chalcopyrite CdGeAs₂ was studied in SCAN0, where its calculated min. direct gap equals 1.286 eV. In experiments on it, the band gap is 0.53 eV (chalcopyrite, 298 K).
Within DD-r²SCANH, GeH₃Cl (space group #36) is found to have a calculated min. direct gap of 8.153 eV.